Simulation summary

Within DD-r2SCAN, a ruthenium-for-cadmium substitution (Ru_Cd) in cubic cadmium(II) telluride (net spin moment: 1 μB for charge +1, 2 μB for charge 0, metastable defect configuration for charge 0) (remark: a lower electronic state was found; such values missed their lab check) is found to have a lattice relaxation energy in charge state +1, starting from the relaxed structure of charge state 0 of 0.29 eV, a Huang–Rhys factor for lattice relaxation after the charge-state change 0 → +1, evaluated in charge state +1 of 44, an effective phonon frequency ħΩ for charge state +1 in the +1/0 configuration coordinate diagram of 6 meV, a lattice relaxation energy in charge state 0, starting from the relaxed structure of charge state +1 of 0.29 eV, a Huang–Rhys factor for lattice relaxation after the charge-state change +1 → 0, evaluated in charge state 0 of 40 and an effective phonon frequency ħΩ for charge state 0 in the +1/0 configuration coordinate diagram of 6 meV.
Within DFT-HSE06, a sulfur–vacancy defect pair (S_O–Va_Ga) in beta-gallia (Ga site with 4 O neighbours at a mean 1.84 Å and O site with 3 Ga neighbours at a mean 1.91 Å, magnetic moment 0 μ_B at q = -1 and 1 μ_B at q = -2, metastable configuration at q = -1) (remark: the same atoms are lower as another defect; a lower electronic state was found; one charge is never the lowest (negative U); from an extrapolated curve; such values missed their lab check) is found to have a lattice relaxation energy in charge state -2, starting from the relaxed structure of charge state -1 of 3.12 eV.
An oxygen–oxygen defect pair (O_i–O_i) in beta-trisilicon tetranitride (net spin moment: 0 μB for charge 0, 1 μB for charge -1, metastable defect configuration for charge -1) was studied in DFT-HSE06 (remark: a lower electronic state was found; such values missed their lab check), where its lattice relaxation energy in charge state 0, starting from the relaxed structure of charge state -1 equals 1.35 eV, its Huang–Rhys factor for lattice relaxation after the charge-state change -1 → 0, evaluated in charge state 0 equals 31, its effective phonon frequency ħΩ for charge state 0 in the 0/-1 configuration coordinate diagram equals 39 meV, its lattice relaxation energy in charge state -1, starting from the relaxed structure of charge state 0 equals 1.37 eV, its Huang–Rhys factor for lattice relaxation after the charge-state change 0 → -1, evaluated in charge state -1 equals 30 and its effective phonon frequency ħΩ for charge state -1 in the 0/-1 configuration coordinate diagram equals 40 meV.
Within DFT-r2SCAN, Se on Si's site next to Te on Si's site in diamond cubic Si in Fd-3m (net spin 0 μB at charge +2 and 1 μB at charge +1) (remark: such values missed their lab check) is found to have a lattice relaxation energy in charge state +2, starting from the relaxed structure of charge state +1 of 0.03 eV, a Huang–Rhys factor for lattice relaxation after the charge-state change +1 → +2, evaluated in charge state +2 of 1.8, an effective phonon frequency ħΩ for charge state +2 in the +2/+1 configuration coordinate diagram of 17 meV, a lattice relaxation energy in charge state +1, starting from the relaxed structure of charge state +2 of 0.03 eV, a Huang–Rhys factor for lattice relaxation after the charge-state change +2 → +1, evaluated in charge state +1 of 1.8 and an effective phonon frequency ħΩ for charge state +1 in the +2/+1 configuration coordinate diagram of 17 meV.
Within DD-r2SCAN, Co on Ti's site in rutile TiO2 in P42/mnm (net spin 2 μB at charge +1 and 1 μB at charge 0) (remark: one charge is never the lowest (negative U); the same atoms are lower as another defect; depends on the cell's size; from an extrapolated curve; such values missed their lab check) is found to have a lattice relaxation energy in charge state +1, starting from the relaxed structure of charge state 0 of 1.09 eV and a Huang–Rhys factor for lattice relaxation after the charge-state change 0 → +1, evaluated in charge state +1 of 36.
C on Si's site next to a vacancy of O in α-quartz SiO2 in P3221 (net spin 1 μB at charge +1 and 0 μB at charge 0, in a metastable form at charge +1) was studied in DFT-HSE06 (remark: one charge is never the lowest (negative U); such values missed their lab check), where its lattice relaxation energy in charge state +1, starting from the relaxed structure of charge state 0 equals 3.27 eV and its lattice relaxation energy in charge state 0, starting from the relaxed structure of charge state +1 equals 3.11 eV.
An oxygen self-interstitial (O_i) in ordered Hf0.5Zr0.5O2 in Pc (net spin moment: 0 μB for charge +2, 1 μB for charge +1, metastable defect configuration for charge +2) was studied in DD-r2SCAN (remark: one charge is never the lowest (negative U); such values missed their lab check), where its lattice relaxation energy in charge state +1, starting from the relaxed structure of charge state +2 equals 4.35 eV.
Antisite gallium on the phosphorus sublattice (Ga_P) in zinc-blende gallium(III) phosphide in F-43m (spin state with total moment 3 μB for defect charge +1 and 2 μB for defect charge 0) was studied in HISS (remark: the spin is unsure; such values missed their lab check), where its lattice relaxation energy in charge state +1, starting from the relaxed structure of charge state 0 equals 0.31 eV, its Huang–Rhys factor for lattice relaxation after the charge-state change 0 → +1, evaluated in charge state +1 equals 15, its effective phonon frequency ħΩ for charge state +1 in the +1/0 configuration coordinate diagram equals 20 meV, its lattice relaxation energy in charge state 0, starting from the relaxed structure of charge state +1 equals 0.36 eV, its Huang–Rhys factor for lattice relaxation after the charge-state change +1 → 0, evaluated in charge state 0 equals 14 and its effective phonon frequency ħΩ for charge state 0 in the +1/0 configuration coordinate diagram equals 24 meV.
Within DFT-HSE06, an indium–lutetium defect pair (In_Hf–Lu_Hf) in monoclinic hafnium dioxide in P21/c (net spin moment: 1 μB for charge -1, 0 μB for charge -2, metastable defect configuration for charge -2) (remark: one charge is never the lowest (negative U); the pair isn't bound at some charges; from an extrapolated curve; such values missed their lab check) is found to have a lattice relaxation energy in charge state -1, starting from the relaxed structure of charge state -2 of 0.98 eV and a Huang–Rhys factor for lattice relaxation after the charge-state change -2 → -1, evaluated in charge state -1 of 31.
Within HISS, a lanthanum–vacancy defect pair (La_Al–Va_O) in alpha-aluminium oxide (spin state with total moment 0 μB for defect charge 0 and 1 μB for defect charge -1) (remark: such values missed their lab check) is found to have a lattice relaxation energy in charge state 0, starting from the relaxed structure of charge state -1 of 1.35 eV, a Huang–Rhys factor for lattice relaxation after the charge-state change -1 → 0, evaluated in charge state 0 of 29, an effective phonon frequency ħΩ for charge state 0 in the 0/-1 configuration coordinate diagram of 38 meV, a lattice relaxation energy in charge state -1, starting from the relaxed structure of charge state 0 of 1.39 eV, a Huang–Rhys factor for lattice relaxation after the charge-state change 0 → -1, evaluated in charge state -1 of 29 and an effective phonon frequency ħΩ for charge state -1 in the 0/-1 configuration coordinate diagram of 39 meV.
A germanium-for-lanthanum substitution (Ge_La) in hexagonal lanthanum(III) oxide (spin state with total moment 0 μB for defect charge +1 and 1 μB for defect charge 0) was studied in HISS (remark: one charge is never the lowest (negative U); such values missed their lab check), where its lattice relaxation energy in charge state +1, starting from the relaxed structure of charge state 0 equals 2.16 eV, its Huang–Rhys factor for lattice relaxation after the charge-state change 0 → +1, evaluated in charge state +1 equals 61, its effective phonon frequency ħΩ for charge state +1 in the +1/0 configuration coordinate diagram equals 33 meV and its effective phonon frequency ħΩ for charge state 0 in the +1/0 configuration coordinate diagram equals 32 meV.
Within HISS, a silver-for-magnesium substitution (Ag_Mg) in B1 magnesia (spin state with total moment 2 μB for defect charge +1 and 1 μB for defect charge 0) (remark: such values missed their lab check) is found to have a lattice relaxation energy in charge state +1, starting from the relaxed structure of charge state 0 of 1.17 eV, a Huang–Rhys factor for lattice relaxation after the charge-state change 0 → +1, evaluated in charge state +1 of 17, an effective phonon frequency ħΩ for charge state +1 in the +1/0 configuration coordinate diagram of 60 meV, a lattice relaxation energy in charge state 0, starting from the relaxed structure of charge state +1 of 1.30 eV, a Huang–Rhys factor for lattice relaxation after the charge-state change +1 → 0, evaluated in charge state 0 of 19 and an effective phonon frequency ħΩ for charge state 0 in the +1/0 configuration coordinate diagram of 62 meV.
Within DFT-r2SCAN, antisite phosphorus on the indium sublattice (P_In) in zinc-blende indium(III) phosphide in F-43m (net spin moment: 1 μB for charge +1, 0 μB for charge 0, metastable defect configuration for charge 0) (remark: such values missed their lab check) is found to have a lattice relaxation energy in charge state +1, starting from the relaxed structure of charge state 0 of 0.19 eV, a Huang–Rhys factor for lattice relaxation after the charge-state change 0 → +1, evaluated in charge state +1 of 11, an effective phonon frequency ħΩ for charge state +1 in the +1/0 configuration coordinate diagram of 16 meV, a lattice relaxation energy in charge state 0, starting from the relaxed structure of charge state +1 of 0.18 eV, a Huang–Rhys factor for lattice relaxation after the charge-state change +1 → 0, evaluated in charge state 0 of 10 and an effective phonon frequency ħΩ for charge state 0 in the +1/0 configuration coordinate diagram of 16 meV.
Within HISS, O on C's site next to a vacancy of C in 4H-SiC in P63mc (on the hexagonal site of C and the quasi-cubic site of C, net spin 1 μB at charge +1 and 0 μB at charge 0) (remark: such values missed their lab check) is found to have a lattice relaxation energy in charge state +1, starting from the relaxed structure of charge state 0 of 0.55 eV, a Huang–Rhys factor for lattice relaxation after the charge-state change 0 → +1, evaluated in charge state +1 of 11, an effective phonon frequency ħΩ for charge state +1 in the +1/0 configuration coordinate diagram of 44 meV, a lattice relaxation energy in charge state 0, starting from the relaxed structure of charge state +1 of 0.61 eV, a Huang–Rhys factor for lattice relaxation after the charge-state change +1 → 0, evaluated in charge state 0 of 11 and an effective phonon frequency ħΩ for charge state 0 in the +1/0 configuration coordinate diagram of 51 meV.
Co on Al's site in rhombohedral LaAlO3 in R-3c (net spin 3 μB at charge -1 and 2 μB at charge -2) was studied in DD-r2SCAN (remark: a lower electronic state was found; such values missed their lab check), where its lattice relaxation energy in charge state -1, starting from the relaxed structure of charge state -2 equals 1.00 eV, its Huang–Rhys factor for lattice relaxation after the charge-state change -2 → -1, evaluated in charge state -1 equals 24, its effective phonon frequency ħΩ for charge state -1 in the -1/-2 configuration coordinate diagram equals 34 meV, its lattice relaxation energy in charge state -2, starting from the relaxed structure of charge state -1 equals 0.95 eV, its Huang–Rhys factor for lattice relaxation after the charge-state change -1 → -2, evaluated in charge state -2 equals 23 and its effective phonon frequency ħΩ for charge state -2 in the -1/-2 configuration coordinate diagram equals 33 meV.
A technetium-for-tin substitution (Tc_Sn) in rutile stannic oxide (spin state with total moment 2 μB for defect charge +1 and 3 μB for defect charge 0) was studied in DD-r2SCAN (remark: such values missed their lab check), where its lattice relaxation energy in charge state +1, starting from the relaxed structure of charge state 0 equals 0.87 eV, its Huang–Rhys factor for lattice relaxation after the charge-state change 0 → +1, evaluated in charge state +1 equals 14, its effective phonon frequency ħΩ for charge state +1 in the +1/0 configuration coordinate diagram equals 54 meV, its lattice relaxation energy in charge state 0, starting from the relaxed structure of charge state +1 equals 0.94 eV, its Huang–Rhys factor for lattice relaxation after the charge-state change +1 → 0, evaluated in charge state 0 equals 16 and its effective phonon frequency ħΩ for charge state 0 in the +1/0 configuration coordinate diagram equals 55 meV.